DFT results

| Formula | Symmetry | Case | Method | Remark | Result |
|---|---|---|---|---|---|
| RuAsSe | P2$_1$, No. 4 | iodine replacing selenium (I$_{Se}$), 2a site (0.35, 0.88, 0.88), most favorable growth conditions for the defect | r2SCAN with HSE06 band edges | further charges may be stable | formation energy with Fermi level at valence band top (charge +1) 1.01 eV; formation energy with Fermi level at valence band top (charge 0) 2.65 eV |
| Au$_2$MgF$_8$(001) surface | P2$_1$/c, No. 14 | terminated by F over F and Au, from the bulk band edges | r2SCAN | - | ionization potential 10.0 eV |
| ScAl7N8 | Cm | Al on N's site, site 4b at 0.03 0.26 0.18 | r2SCAN with HSE06 band edges | further charges may be stable | transition level above valence band (+4/+3) 2.18 eV; transition level below conduction band (+4/+3) 3.17 eV; transition level above valence band (+3/+2) 2.75 eV; transition level below conduction band (+3/+2) 2.60 eV; transition level above valence band (+2/+1) 3.10 eV; transition level below conduction band (+2/+1) 2.25 eV |
| α-Bi2O3 | P21/c | N on O's site, site 4e at 0.28 0.2 0.21, in the growth that favours it most | r2SCAN with HSE06 band edges | - | formation energy with Fermi level in mid gap 2.64 eV |
| Bi$_3$SbTe$_6$ | R-3m, No. 166 | bromine replacing tellurium (Br$_{Te}$), 3a site (0, 0, 0), most favorable growth conditions for the defect | r2SCAN+rVV10 with HSE06 band edges | - | formation energy with Fermi level at valence band top (charge +1) -0.10 eV; formation energy with Fermi level at valence band top (charge 0) 0.61 eV; formation energy with Fermi level at valence band top (charge -1) 1.79 eV |
| SnGa$_2$Te(110) surface | I-42d, No. 122 | terminated by SnGa2Te over SnGa2Te | r2SCAN+rVV10 | - | calculated gap at face 0.38 eV |
| InGaZnO$_4$ (IGZO) | P2/m, No. 10 | fluorine–silicon complex (F$_{i}$–Si$_{Ga}$), alloy in an ordered configuration | PBE0 | Si_Ga–F_i(+2) can rearrange into a lower defect; Si_Ga–F_i can rearrange into a lower defect; the host may rearrange around Si_Ga–F_i(+2) | transition level above valence band (+2/+1) 0.52 eV |
| GaAs (gallium arsenide) | - | diffusion of interstitial sulfur, neutral | RPA+ on HSE06's orbitals | - | migration barrier (in all three dimensions) 0.85 eV |